compound & symmetry & case & observed & method & remark & result \\
\hline
trigonal Cd2SnPb3Se6 & P-3m1, No. 164 & - & - & r²SCAN & - & mass per unit volume 7.414 g/cm^3; mean distance to the closest neighbouring atom 2.964 Å; lattice parameter a 4.239 Å; c lattice constant 41.41 Å; mean Se-site bond distance (CN = 6) 2.997 Å \\
δ2-MoN & - & - & - & MGGAC & - & D(E) averaged from about 0.2 eV below to about 0.2 eV above EF 0.461 states/eV per atom; average Fermi velocity 7.023 10⁵ m/s \\
tetragonal In5Pd & P4/mmm, No. 123 & - & - & r²SCAN+rVV10 & - & heat of formation -0.23 eV/atom \\
orthorhombic Al4GaY2Si & Amm2, No. 38 & -0.75% biaxial strain in the (001) plane & - & OFR2 & - & D(E) averaged from about 0.2 eV below to about 0.2 eV above EF 0.230 states/eV per atom \\
monoclinic Sc4PAsSb2 & P2/m, No. 10 & - & - & r²SCAN & - & D(E) averaged from about 0.2 eV below to about 0.2 eV above EF 0.162 states/eV per atom \\
rhombohedral Ga3Al2P4Bi & R3m, No. 160 & - & - & r²SCAN & - & D(E) averaged from about 0.2 eV below to about 0.2 eV above EF 0.088 states/eV per atom \\
tetragonal HgPb4Te5 & I4/mmm, No. 139 & - & - & GFN1-xTB (tight binding) & - & bulk modulus 89 GPa \\
COSe & R3m & +4.5% biaxial strain in the (10-10) plane, other dimensions held & - & HSE06+D3 & - & calculated band gap Eg 5.44 eV \\
C14Cl8S2 & P21/c & - & - & B3PW91 & doubtful: differences from other cells or methods may come from unequal k-meshes, smearings or other settings & calculated band gap Eg 3.41 eV \\
Ba3Sc2Cr2As2O5 & I4/mmm & -2% biaxial strain in the (100) plane & - & PBEsol+DMFT & - & calculated band gap Eg 0.00 eV \\
rhombohedral AuCs5AsP & R-3m, No. 166 & R-3m order with 100% unlike pairs & - & r²SCAN & - & direction-averaged hole mass mh (harmonic mean) 0.768 m_0; total-energy difference E − E(ordered R3m) -0.010 meV atom⁻¹ \\
tetragonal Ni3Pt2Mo3Mn2 & P4/mmm, No. 123 & - & - & PBEsol & - & heat of formation -0.09 eV/atom \\
orthorhombic PtSi4 & Ccce, No. 68 & - & - & r²SCAN & - & d_max from Pt to its first coordination shell 2.519 Å \\
monoclinic TiZrSc6O2 & Cm, No. 8 & - & - & r²SCAN & - & mass per unit volume 3.934 g/cm^3; mean distance to the closest neighbouring atom 2.302 Å; lattice parameter a 10.26 Å; unit-cell parameter b 6.429 Å; c lattice constant 5.644 Å; β (conventional cell) 90.09 deg \\
CdSn3O4 & I4mm & at 6 GPa & - & HSE06+D3 & - & calculated band gap Eg 0.62 eV \\
tetragonal HgPdCs2Br6 & I4/mmm, No. 139 & - & - & GW (G₀W₀@PBEsol) & - & calculated minimum direct band gap 2.225 eV \\
scrutinyite (PbO2) & - & -1.6% uniaxial strain along [100] & - & r²SCAN & - & d_max from Pb to its first coordination shell 2.233 Å; mean transverse normal strain 0.749 % \\
CuSc4MnSe8 & R3m & - & - & HSE06 & - & heat of formation -1.50 eV/atom \\
SiO2 & P6322 & -3% uniaxial strain along [1-100], other dimensions held & unstrained SiO2 (amorphous, fused silica): band gap = 9.0 eV (298 K) & HSE06 & - & calculated band gap Eg 7.38 eV \\
monoclinic Ni6Pt2Fe & C2/m, No. 12 & - & - & PBEsol & - & volume per atom 11.6 Å^3/atom \\
orthorhombic CdAu2GeS4 & Pmn2_1, No. 31 & +1.6% biaxial strain in the (100) plane & - & HSE06 & - & calculated band gap Eg 2.06 eV \\
orthorhombic SnCuNiPd & Pmmm, No. 47 & +1.2% shear strain between [001] and [010] & - & HSE06 & - & lowest optical phonon frequency at Γ (imaginary shown as negative) 115.7 cm^-1 \\
trigonal HgO & P3_221, No. 154 & - & - & HSE06+D3 & - & electron effective mass 1.20 m_0 \\
tetragonal Fe2WV3 & P4/mmm, No. 123 & on the lattice of Ta3WFe2 & - & PBEsol+DMFT & - & max. long-lived d moment (PM state) 1.072 Bohr magnetons; largest unscreened (instantaneous) d-shell local moment 2.078 Bohr magnetons; m*/m_band 2.263 \\